According to DFT (r2SCAN), Li₂AlNbO₄ (space group P6₃/mmc) has a heat of formation of -2.75 eV atom⁻¹.